DFT results

1. weberite Na₂NiCrF₇: r2SCAN+U m_h* (∥ b) 18 mₑ, a-axis hole mass m_h,a 30 mₑ, c-axis hole effective mass 32 mₑ
2. GdPdZn [P6̄2m, No. 189]: DFT (r2SCAN) (remark: metallic, and in good metals electrons carry most of the heat) ratio of bulk to shear moduli (K/G) 3.20, speed of longitudinal sound waves 3.79 km/s, transverse sound velocity 1.78 km/s, mean sound speed 2.00 km/s, Debye temperature 220 K, κ_min 0.56 W/m·K